Calculated properties

| crystal | space group | functional | result |
|---|---|---|---|
| Zn(IO3)(OH) | Cc | crystal optics for second-harmonic generation (r²SCAN+rVV10's bands, shifted to HSE06's gap) | min. phase-matched λ_2ω 361 nm; Δn(532 nm) 0.089 |
| Ca₃SrN₂Br₂ | Pm | crystal optics for second-harmonic generation (r²SCAN's bands, shifted to HSE06's gap) | min. phase-matched λ_2ω 822 nm; Δn(1064 nm) 0.034 |